At the a collision-limit estimate on CCSD(T)//PBE0-D3(BJ) with Lindemann falloff level, the gas-phase reaction SiH3N(C(CH3)(NCH(CH3)2))(CH(CH3)2) → SiH3N(C(CH3)(NCHCH3))(CH(CH3)2) + CH3 (remark: not checked against measurements) shows a log10 of an upper bound on the rate constant in s⁻¹ (300 °C, in 100 Pa of N2) of -9.8.

According to a collision-limit estimate on PBE0-D3(BJ) with Lindemann falloff, the gas-phase reaction Ru2Cl4(CO)6 → Ru2Cl4(CO)5 + CO (remark: not checked against measurements) has a log10 of an upper bound on the rate constant in s⁻¹ (300 °C, in 100 Pa of N2) of 6.8.

At the a collision-limit estimate on PBE0-D3(BJ) with Lindemann falloff level, the gas-phase reaction SiF4 → SiF3 + F (remark: not checked against measurements) shows a log10 of an upper bound on the rate constant in s⁻¹ (300 °C, in 100 Pa of N2) of -42.3.

According to a collision-limit estimate on PBE0-D3(BJ) with Lindemann falloff, the gas-phase reaction AlH(N(CH3)2)2 → AlH(N(CH3)2)(CH3N) + CH3 (remark: not checked against measurements) has a log10 of an upper bound on the rate constant in s⁻¹ (300 °C, in 100 Pa of N2) of -12.3.

At the a collision-limit estimate on CCSD(T)//PBE0-D3(BJ) with Lindemann falloff level, the gas-phase reaction BH3 → BH2 + H (remark: not checked against measurements) shows a log10 of an upper bound on the rate constant in s⁻¹ (300 °C, in 100 Pa of N2) of -28.3.

According to a collision-limit estimate on ωB97M(2)//PBE0-D3(BJ) with Lindemann falloff, the gas-phase reaction CH2NH → CHNH + H (remark: not checked against measurements) has a log10 of an upper bound on the rate constant in s⁻¹ (300 °C, in 100 Pa of N2) of -23.3.

At the a collision-limit estimate on r²SCAN-D4//PBE0-D3(BJ) with Lindemann falloff level, the gas-phase reaction Al(C2H5)2(acac) → Al(C2H5)2 + acac (acac: acetylacetonate) (remark: not checked against measurements) shows a log10 of an upper bound on the rate constant in s⁻¹ (300 °C, in 100 Pa of N2) of -29.7.

According to a collision-limit estimate on ωB97M-V//PBE0-D3(BJ) with Lindemann falloff, the gas-phase reaction TaBr4 → TaBr3 + Br (remark: not checked against measurements; a ground state's spin is unsure) has a log10 of an upper bound on the rate constant in s⁻¹ (300 °C, in 100 Pa of N2) of -15.8.

According to a collision-limit estimate on ωB97M-V//PBE0-D3(BJ) with Lindemann falloff, the gas-phase reaction cyclo[CH(CH2CH3)CH2CH2CH2CH2] → cyclo[CH2CH2CH2CH2CH] + C2H5 (remark: not checked against measurements) has a log10 of an upper bound on the rate constant in s⁻¹ (300 °C, in 100 Pa of N2) of -11.9.

At the a collision-limit estimate on PBE0-D3(BJ) with Lindemann falloff level, the gas-phase reaction ZnF2 → ZnF + F (remark: not checked against measurements) shows a log10 of an upper bound on the rate constant in s⁻¹ (300 °C, in 100 Pa of N2) of -32.4.

At the a collision-limit estimate on PBE0-D3(BJ) with Lindemann falloff level, the gas-phase reaction RhF5 → RhF4 + F (remark: not checked against measurements) shows a log10 of an upper bound on the rate constant in s⁻¹ (300 °C, in 100 Pa of N2) of 1.3.

At the a collision-limit estimate on r²SCAN-D4//PBE0-D3(BJ) with Lindemann falloff level, the gas-phase reaction Al(iPr-amd)(CH3)2 → Al(iPr-amd)(CH3) + CH3 (iPr-amd: N,N'-diisopropylacetamidinate) (remark: not checked against measurements) shows a log10 of an upper bound on the rate constant in s⁻¹ (300 °C, in 100 Pa of N2) of -12.1.